Computed values

(110)-oriented ordered Mg$_{0.5}$Hg$_{0.5}$S surface (I$\bar{4}$2d, #122) | r²SCAN | surface energy: 0.5 J/m²
(130)-oriented Ti$_4$MoCo surface (Cmmm, #65) | r²SCAN | surface energy: 2.1 J/m²
(201)-oriented RhAsSe surface (P2$_1$3, #198) | r²SCAN | surface energy: 1.4 J/m²
(110)-oriented MgGaAlO$_4$ surface (Imma, #74) | r²SCAN | surface energy: 1.7 J/m²
(311)-oriented V$_3$W$_4$Mo$_4$ surface (C2/m, #12) | r²SCAN | surface energy: 3.2 J/m²
(101)-oriented CaSc$_2$O$_4$ surface (Pnma, #62) | r²SCAN | surface energy: 1.5 J/m²
(110)-oriented Y$_2$MgNi$_2$ surface (P4/mbm, #127), no spin | r²SCAN | surface energy: 1.2 J/m²
Tl6SnBr8 (Fm-3m), (211) surface | r2SCAN+rVV10 | surface energy: 0.2 J/m²